DFT results

rhombohedral CaGe(BO$_3$)$_2$ [R$\bar{3}$, no. 148] / HSE06 under pressure (with r2SCAN's cells and pressures) / derivative of the minimum direct HSE06 bandgap with respect to ln V -8.42 eV